{"formula": "ordered CaIn0.5Ga0.5N", "sg": "P4mm", "case": "Y(Ca) (site 1 of 2), 1 of 8 replaced", "xc": "GAM", "substitution energy [eV]": -1.13}
{"formula": "Nb3Te4", "sg": "P6_3/m", "case": "I(Te) (6-fold site), 1 of 16 replaced", "xc": "HSE06", "substitution energy [eV]": 0.76}
{"formula": "BaPtZn", "sg": "P6_3/mmc", "case": "Cd(Zn), 1 of 12 replaced", "xc": "PBEsol", "substitution energy [eV]": 0.30}
{"formula": "GaRh4Sc3", "sg": "R-3m", "case": "Cu(Rh) (8-fold site), 1 of 16 replaced", "xc": "PBEsol", "substitution energy [eV]": 1.71}
{"formula": "Ga3AlN2As2", "sg": "P3m1", "case": "Se substituting for As (next to 1 Al and 3 Ga), 1 in 8", "xc": "PBEsol", "substitution energy [eV]": -0.41}
{"formula": "Ca2Au3Ga4Al", "sg": "C222", "case": "Sn substituting for Ga (site 2 of 3), 1 in 12", "xc": "HSE06", "substitution energy [eV]": 0.22}
{"formula": "CuHfS3Tl", "sg": "Cmcm", "case": "Br(S) (3-fold site), 1 of 18 replaced", "xc": "PBEsol", "substitution energy [eV]": 0.62}
{"formula": "alpha-lanthanum metaborate", "case": "As(O) (site 1 of 3), 1 of 36 replaced", "xc": "HSE06", "substitution energy [eV]": 7.74}
{"formula": "L21 Co2FeSi", "case": "Ni(Si), 1 of 8 replaced", "xc": "PET-OMat-S (machine-learned potential)", "substitution energy [eV]": 1.13}
{"formula": "Zr5NiSb3", "sg": "P63/mcm", "case": "Au substituting for Ni, 1 in 4", "xc": "PET-OMat-S (machine-learned potential)", "substitution energy [eV]": -0.09}
{"formula": "ordered In0.125Al0.875P0.25As0.75", "sg": "Pm", "case": "Ga(Al) (site 6 of 7), 1 of 14 replaced", "xc": "HSE06", "remark": "doubtful: it includes the strain energy of another functional's geometry", "substitution energy [eV]": 0.35}
{"formula": "gamma-titanium monoaluminide", "case": "Ta(Ti), 1 of 16 replaced", "xc": "SOGGA", "substitution energy [eV]": 0.30}
{"formula": "Al2CTa3", "sg": "P4_132", "case": "Tl(Al), 1 of 16 replaced", "xc": "PET-OMat-S (machine-learned potential)", "substitution energy [eV]": 2.15}
{"formula": "Ti2Mo2S7Te", "sg": "P3m1", "case": "Zr substituting for Ti (3-fold site), 1 in 8", "xc": "rVV10", "substitution energy [eV]": -0.08}
{"formula": "B3Mo3Ni", "sg": "Cmcm", "case": "Nb(Mo) (15-fold site), 1 of 18 replaced", "xc": "PBEsol", "substitution energy [eV]": -0.59}
{"formula": "Sc2Rh5B2Si", "sg": "P4/mbm", "case": "C substituting for B, 1 in 8", "xc": "r²SCAN+SOC", "remark": "doubtful: it includes the strain energy of another functional's geometry", "substitution energy [eV]": 2.14}
{"formula": "YSc2Al", "sg": "P4/mmm", "case": "Hf substituting for Y, 1 in 8", "xc": "HSE06", "substitution energy [eV]": 0.12}
{"formula": "tetradymite-type Bi2SeTe2", "case": "Sb(Bi), 1 of 14 replaced", "xc": "HSE06+D3(BJ)", "substitution energy [eV]": 0.36}
{"formula": "Au5BiCu", "sg": "P4/mmm", "case": "Ge(Bi), 1 of 4 replaced", "xc": "HSE06", "substitution energy [eV]": 0.67}
{"formula": "gamma-lithium tetrathiophosphate", "case": "I(S) (site 2 of 3), 1 of 16 replaced", "xc": "LDA", "remark": "doubtful: it includes the strain energy of another functional's geometry", "substitution energy [eV]": 1.08}
{"formula": "Al3CuY2", "sg": "P3m1", "case": "Ag(Cu), 1 of 4 replaced", "xc": "HSE06", "remark": "doubtful: it includes the strain energy of another functional's geometry", "substitution energy [eV]": 0.01}
{"formula": "Cs2SiF6 (cesium silicofluoride)", "sg": "Fm-3m", "case": "Ga(Si), 1 of 4 replaced", "xc": "r2SCAN", "remark": "doubtful", "substitution energy [eV]": 6.98}
{"formula": "Ca6S5", "sg": "C2/m", "case": "N(S) (site 3 of 3), 1 of 15 replaced", "xc": "MACE-MPA-0 (machine-learned potential)", "substitution energy [eV]": 2.36}
{"formula": "SrY3Zn4", "sg": "P4/mmm", "case": "La substituting for Sr, 1 in 4", "xc": "BEEF-vdW", "remark": "doubtful: it includes the strain energy of another functional's geometry", "substitution energy [eV]": -0.42}
{"formula": "Ba2CrO6Zr", "sg": "Fm-3m", "case": "Mo(Cr), 1 of 4 replaced", "xc": "PBEsol", "substitution energy [eV]": -1.25}
{"formula": "LiTaO3 (lithium metatantalate)", "sg": "Cmcm", "case": "N(O) (next to 2 Li and 1 Ta), 1 of 18 replaced", "xc": "SevenNet-l3i5 (machine-learned potential)", "substitution energy [eV]": 5.05}
{"formula": "CuPd3Se6", "sg": "R3", "case": "Cl(Se) (site 1 of 2), 1 of 24 replaced", "xc": "r²SCAN+rVV10", "remark": "doubtful: it includes the strain energy of another functional's geometry", "substitution energy [eV]": -0.45}
{"formula": "AlGa2Sr2", "sg": "C2/m", "case": "Ge(Ga) (9-fold site), 1 of 12 replaced", "xc": "HSE06", "substitution energy [eV]": -0.59}
{"formula": "ordered In0.5Ga0.5P", "sg": "P-4m2", "case": "Si(Ga) (site 3 of 3), 1 of 8 replaced", "xc": "r2SCAN", "substitution energy [eV]": 1.50}
{"formula": "Sc5Pt4Zn", "sg": "P4/mmm", "case": "Pd substituting for Pt (next to 5 Pt, 8 Sc and 1 Zn), 1 in 16", "xc": "r2SCAN", "substitution energy [eV]": 0.74}
{"formula": "C2CoLa", "sg": "Cc", "case": "Mn(Co), 1 of 8 replaced", "xc": "MACE-MPA-0 (machine-learned potential)", "substitution energy [eV]": 0.30}
{"formula": "Cu2KNbSe4", "sg": "Pm", "case": "Cd(Cu) (site 2 of 2), 1 of 8 replaced", "xc": "HSE06", "substitution energy [eV]": 1.08}